HSE06-D3(BJ)//r2SCAN+rVV10 gives the etch step (*O)2GeF2 + HF(g) → (*O)GeF3 + *OH (HF breaking the Ge-O back bond; once the site has reacted with 1 HF; Ge in place of the reacting Si atom) on α-cristobalite SiO2(101) with 4.9 single silanols per nm² (1.63 nm² cell) (remark: not checked against measurements) an adsorption energy before reaction (negative if bound) of -0.61 eV and a reaction energy (from the separated reactants to the product) of -0.21 eV.
RPBE//r2SCAN+rVV10 predicts that the reaction GeH4(g) → GeH3* + H* (dissociative adsorption) at the two atoms of one dimer (bare Ge and bare Ge) on otherwise Cl-covered Ge(001)-2×1 (2.56 nm² cell) (remark: not checked against measurements) has an adsorption energy before reaction (negative if bound) of -0.13 eV and a reaction energy (from the separated reactants to the product, at the best site found) of -1.00 eV.
rev-vdW-DF2//r2SCAN+rVV10 gives the reaction SnH4(g) + H* → SnH3* + H2(g) (exchange with a surface group; the two bonds swap partners) at a surface Si atom that is rebonded to a step on hydrogen-passivated silicon (001) 2×1 surface having SB steps with rebonded edge atoms (4.73 nm² simulation cell) (remark: not checked against measurements) an adsorption energy before reaction (negative if bound) of -0.25 eV, a reaction energy (from the separated reactants to the separated products) of -0.50 eV, a reaction energy (from the separated reactants to the adsorbed products, before desorption) of -0.53 eV and a desorption energy of the gaseous product of 0.03 eV.
RPBE//r2SCAN+rVV10 gives the reaction SiCl2(g) → SiCl2* (addition to dangling bonds; the Si atom bridges the two sites) at an atom of a step's edge and a top atom bonded to it (bare Si and bare C) on otherwise hydrogen-covered (000-1) face of 4H-SiC with bilayer steps (2.62 nm² simulation cell) (remark: not checked against measurements; one of the step's bonds has already formed) an adsorption energy before reaction (negative if bound) of -1.01 eV.
RPBE//r2SCAN+rVV10 gives the etch step (*Ge)Ge(OH)3 + H2O(g) → *GeH + Ge(OH)4(g) (H2O breaking the last Ge-Ge back bond; once the site has reacted with 2 H2O) on H-terminated Si0.5Ge0.5(100)-(2×1) surface with one H per dimer atom (in-plane supercell area: 1.22 nm2) (remark: not checked against measurements; one random arrangement of the alloy) an adsorption energy before reaction (negative if bound) of -0.18 eV, a reaction energy (from the separated reactants to the separated products) of -0.36 eV, a reaction energy (from the separated reactants to the adsorbed products, before desorption) of -0.08 eV and a desorption energy of the gaseous product of -0.29 eV.